DFT results

Task: estimate the HSE06 hybrid DFT result for As-site Te adjacent to a Ga antisite on the As site in gallium monoarsenide (energetically preferred configuration in each charge state) (remark: the spin is unsure; it may have changed its form).
Answer: defect level (+1/0) above Ev with -2% biaxial strain in the (001) plane, in the energetically preferred orientation 0.222 eV